We ran ωB97X-D3(BJ) on gaseous ZnMe2(NHMe2)⁺ (doublet, cation of: (dimethylamine)dimethylzinc) and found that its shortest Zn-C distance (center to ligand) is 1.952 Å, its longest Zn-C distance (center to ligand) is 2.253 Å, its Zn-N distance is 2.018 Å, its C-Zn-C angle is 102 degrees, its smallest C-Zn-N angle is 106 degrees and its largest C-Zn-N angle is 152 degrees.
When gaseous Zn(allyl) (name: (allyl)zinc) is calculated with ωB97X-D3(BJ), the shortest Zn-C distance (center to ligand) is 2.077 Å and the longest Zn-C distance (center to ligand) is 3.762 Å.
We ran ωB97X-D3(BJ) on gaseous ZnMe(dmae)⁺ (doublet, rearranged, cation of: (2-dimethylaminoethoxo)(methyl)zinc) and found that its shortest Zn-C distance is 1.915 Å, its Zn-O distance is 1.819 Å and its Zn-N distance is 4.645 Å.
We ran ωB97X-D3(BJ) on gaseous ZnEt(nBu)⁺ (doublet, cation of: butyl(ethyl)zinc) and found that its shortest Zn-C distance (center to ligand) is 2.008 Å, its longest Zn-C distance (center to ligand) is 2.112 Å and its C-Zn-C angle is 167 degrees.
When gaseous Zn(EtCp)2 (name: bis(ethylcyclopentadienyl)zinc) is calculated with ωB97X-D3(BJ), the shortest Zn-C distance (center to ligand) is 1.992 Å, the longest Zn-C distance (center to ligand) is 3.359 Å and the EtCp-Zn-EtCp angle is 154 degrees.
When gaseous ZnCpCl⁺ (doublet, rearranged, cation of: chloro(cyclopentadienyl)zinc) is calculated with ωB97X-D3(BJ), the shortest Zn-C distance is 2.017 Å and the Zn-Cl distance is 2.060 Å.
We ran ωB97X-D3(BJ) on gaseous ZnEt2(SMe2)⁺ (doublet, cation of: (dimethyl sulfide)diethylzinc) and found that its shortest Zn-C distance (center to ligand) is 1.962 Å, its longest Zn-C distance (center to ligand) is 2.276 Å, its Zn-S distance is 2.345 Å, its C-Zn-C angle is 110 degrees, its smallest C-Zn-S angle is 101 degrees and its largest C-Zn-S angle is 149 degrees.
We ran ωB97X-D3(BJ) on gaseous ZnEt(iPr)⁻ (doublet, anion of: ethyl(isopropyl)zinc) (remark: more diffuse functions might bind the anion more; the ion is at best metastable) and found that its shortest Zn-C distance (center to ligand) is 2.025 Å, its longest Zn-C distance (center to ligand) is 2.037 Å and its C-Zn-C angle is 132 degrees.
When gaseous Zn(MeCp)2 (name: bis(methylcyclopentadienyl)zinc) is calculated with ωB97X-D3(BJ), the shortest Zn-C distance (center to ligand) is 1.993 Å, the longest Zn-C distance (center to ligand) is 3.220 Å and the MeCp-Zn-MeCp angle is 144 degrees.
We ran ωB97X-D3(BJ) on gaseous ZnEt2(NMe3)⁺ (doublet, cation of: diethyl(trimethylamine)zinc) and found that its shortest Zn-C distance (center to ligand) is 1.964 Å, its longest Zn-C distance (center to ligand) is 2.268 Å, its Zn-N distance is 2.028 Å, its C-Zn-C angle is 107 degrees, its smallest C-Zn-N angle is 106 degrees and its largest C-Zn-N angle is 146 degrees.
When gaseous ZnMe(vinyl) is calculated with PBE0-D3(BJ), the shortest Zn-C distance (centre to ligand) is 1.915 Å, the longest Zn-C distance (centre to ligand) is 1.922 Å, the intrinsic atomic orbital charge on the central Zn is 1.19 e and the Bader charge on the central Zn is 0.84 e.
We ran PBE0-D3(BJ) on gaseous ZnEt2(CO) and found that its shortest Zn-C distance (centre to ligand) is 1.944 Å, its longest Zn-C distance (centre to ligand) is 3.067 Å, its intrinsic atomic orbital charge on the central Zn is 1.16 e and its Bader charge on the central Zn is 0.81 e.